Q: What does r2SCAN+rVV10 give for YZr4N4 [C2/m]?
A: The K_0 is 203 GPa.

Task: estimate the PET-MAD, on structures that it relaxed and DFT didn't result for UNiRu2(111) [P4/mmm] (remark: on (111)).
Answer: H2 dissociation barrier starting from the gas-phase molecule, with energies and relaxed structures from a machine-learned interatomic potential 0.00 eV

Q: What does r2SCAN+U (on a learned potential's structures, which DFT didn't relax again where its forces were small, with any size correction from that potential's own relaxations) give for wolframite-type MgWO4 [P2/c]?
A: The activation barrier for oxygen vacancy migration in three dimensions is 2.37 eV.

Task: estimate the r2SCAN+rVV10 result for Au3F8 [P2_1/c] (remark: the magnetic order is undecided).
Answer: total magnetic moment per atom 0.09 μB/atom

Task: estimate the r²SCAN result for Y3BiSe2 [C2/m].
Answer: volume 26.4 Å3/atom

Task: estimate the r²SCAN result for the (110) surface of Ga2SiTe [I-42d] (remark: on (110), nearest to Ga and Si).
Answer: r2SCAN E_act for surface dissociation of H2 (gas-phase initial state) 0.665 eV and DFT-r2SCAN transition-state energy for bond cleavage in H2 0.67 eV

Task: estimate the r2SCAN+rVV10 result for Fe6Ge5 [C2/m].
Answer: total magnetic moment per atom 1.13 μB/atom

Task: estimate the r²SCAN result for Zr3NbC2N2 [R-3m].
Answer: volume 12.2 Å3/atom

Task: estimate the r²SCAN result for Sr2CdO3 [Immm].
Answer: volume 15.7 Å3/atom

Q: What does DD-r2SCANH with spin-orbit coupling give for LiBiSiO4 [Pna2_1]?
A: The E_g^dir − E_g (DD-r2SCANH) is 0.20 eV.

Q: What does r²SCAN give for Bi2Si3O9(0001) [P6_3/m]?
A: The ionization potential (IP) is 4.84 eV.

Q: What does r2SCAN+U give for NiO(OH) [Cm]?
A: The ρ is 4.64 g/cm3 and the E_hull (compound itself excluded from the hull) is 41 meV per atom.
Experiment gives NiO(OH) (β) a density of 4.62 g/cm³ (powder, X-ray diffraction).

Task: estimate the r2SCAN+U result for Ba16Sc7ZrMo8O48 [I4/mmm].
Answer: ρ 6.21 g/cm3 and E_hull (compound itself excluded from the hull) 1 meV per atom

Task: estimate the r²SCAN result for BaAlGeH [P3m1].
Answer: total magnetic moment per atom 0.00 μB/atom

Q: What does r²SCAN give for ZrAg2Si2 [I4/mmm]?
A: The shear modulus μ is 36 GPa and the Young modulus is 100 GPa.

Q: What does r²SCAN give for TcGaSi [P4/nmm]?
A: The formation energy per atom is -0.50 eV/atom.